{"formula": "Al2As4GaP2Sb3", "sg": "Cm", "xc": "HSE06+D3(BJ)", "remark": "doubtful: it includes the strain energy of another functional's geometry", "enthalpy of mixing ΔH_mix from the Cm end members Sb3Ga3P2As4 and Sb3Al3P2As4 [meV per atom]": 2.388}